With the RPA on a second structure type (on r2SCAN's orbitals), we obtain for LiGaO2 in I-42d (type: NaFeO2) a relative energy of the α-NaFeO2-type form by the RPA of 34 meV per atom and an absolute RPA energy difference from the α-NaFeO2-type form of 34 meV per atom.
With the RPA on a second structure type (on r2SCAN's orbitals), we obtain for NaAlO2 in P41212 a relative energy of the α-NaFeO2-type form by the RPA of 13 meV per atom and an absolute RPA energy difference from the α-NaFeO2-type form of 13 meV per atom.